We ran DFT-PBEsol on Ag1 Cu2 Sr2 [Immm, #71] and found that its longitudinal speed of sound in a polycrystal is 3.356 km/s, its transverse speed of sound in a polycrystal is 1.634 km/s and its elastic Debye temperature is 192.0 K.
We ran DFT-PBEsol on Mg1 Ru1 Zn1 [Imma, #74] and found that its longitudinal speed of sound in a polycrystal is 5.542 km/s, its transverse speed of sound in a polycrystal is 2.947 km/s and its elastic Debye temperature is 393.1 K.
When Ge3 N8 Si2 Sn1 [Pm, #6] is calculated with DFT-PBEsol, the longitudinal speed of sound in a polycrystal is 7.558 km/s, the transverse speed of sound in a polycrystal is 3.811 km/s, the elastic Debye temperature is 550.1 K and the hole mass (harmonic mean over directions) is 1.422 m_e.
When MnPt5 [Cmmm] is calculated with DFT-PBEsol, the longitudinal speed of sound in a polycrystal is 4.425 km/s, the transverse speed of sound in a polycrystal is 2.180 km/s and the elastic Debye temperature is 297.4 K.
We ran PET-OMAD-S (machine-learned potential) on Mg3 N1 Tl1 [Pm-3m, #221] and found that its longitudinal speed of sound in a polycrystal is 4.658 km/s, its transverse speed of sound in a polycrystal is 2.628 km/s and its elastic Debye temperature is 341.2 K.
We ran DFT-PBEsol on Sb1 Se1 Sn1 [Pmn21, #31] and found that its longitudinal speed of sound in a polycrystal is 3.138 km/s, its transverse speed of sound in a polycrystal is 1.348 km/s and its elastic Debye temperature is 145.8 K.
When pyrite-type RuS2 [Pa-3] (at 3 GPa) is calculated with PET-OMAD-S (machine-learned potential), the longitudinal speed of sound in a polycrystal is 7.442 km/s, the transverse speed of sound in a polycrystal is 4.384 km/s and the elastic Debye temperature is 596.9 K.
We ran PET-OMat-S (machine-learned potential) on In2Ga2AsSb2P [Pm] and found that its longitudinal speed of sound in a polycrystal is 4.006 km/s, its transverse speed of sound in a polycrystal is 2.261 km/s and its elastic Debye temperature is 243.8 K.